## hydroxylated monoclinic HfO2(-111) with 2.3×10¹⁴ cm⁻² terminal and 2.3×10¹⁴ cm⁻² bridging OH groups, reaction O-H* + VOCl3 → O-VOCl2* + HCl (first ligand exchange), slab model with a 1.31 nm² lateral cell
rev-vdW-DF2//r2SCAN+rVV10 results
remark: r2SCAN+rVV10 missed its lab check on barriers; a lower path may exist; the path ends above the lowest product, and the step's own rise may be far lower; the products lie above the transition state; the saddle covers only part of the step; the saddle may be that of another motion
overall barrier (largest rise from any state to a later one, desorption included): 0.57 eV

## P-substituted ZnSe (F-43m, Se-site dopant fraction 6.25%, dopant concentration 1.4×10²¹ cm⁻³), regularly spaced neutral dopants, constrained to the pristine r2SCAN cell, no SO coupling
LAK on r2SCAN geometries results
remark: the same calculation in HSE06 missed its lab check
rise of the absorption edge: 0.315 eV

## initially bare Cu2O(111), after adsorbing 9.7 HCl per nm², 1.24 nm² cell
HSE06//r2SCAN+rVV10 results
remark: a rebuilt layer, which a real surface needn't reach
shift of the vacuum level from the unmodified surface (against the potential deep in the slab): 0.71 eV

## Si0.5Ge0.5(100) p(2×2) buckled-dimer surface with 6.5 H atoms nm⁻² adsorbed on the initially clean surface, periodic surface cell, 1.23 nm² in area
RPBE//r2SCAN+rVV10 results
remark: one random arrangement of the alloy; r2SCAN+rVV10 missed its lab check on level shifts
shift of the vacuum level from the unmodified surface (against the potential deep in the slab): -0.19 eV

## cerium-doped tetragonal-phase HfO2 (P42/nmc), doping level 12.5% of cation sites, epitaxial constraint: polar phase (111), biaxial strain 0%, orientation of lowest energy for this phase, 1 SQS, Hf28Ce4O64
LDA results
remark: the same calculation in r2SCAN+rVV10 missed its lab check; the tetragonal cell is distorted, and is tetragonal only on average
energy relative to the polar Pca21 film: 31.7 meV per formula unit

## gas-phase dissociative electron attachment e⁻ + SnCl2(OMe2) → SnCl2⁻ + Me2O
CCSD(T)//ωB97X-D3(BJ) results
remark: not checked against measurements
thermochemical threshold energy at 0 K: -0.80 eV

## monoclinic zirconium dioxide, chlorine–yttrium complex (Cl_O–Y_Zr), charge -1, spin 1/2, on the O site with 3 Zr at a mean 2.09 Å, about C1 symmetry, nucleus: Zr with 7 O at 2.06 to 2.29 Å, 3.11 Å from the atom with the most spin
r2SCAN on HSE06 geometries results
remark: not checked against measurements; the sign means little, as η is near 1
quadrupole coupling eQVzz/h of ⁹¹Zr: 8.62 MHz

## a-InGaZnO (In:Ga:Zn = 5:1:3), In atom (bonded to 5 O at 2.07 to 2.20 Å), pristine structure from quench run 5
r2SCAN results
remark: such values missed their lab check, which had only other elements; a learned potential made the glass
quadrupole coupling C_Q of ¹¹⁵In: -175 MHz
field-gradient asymmetry η: 0.61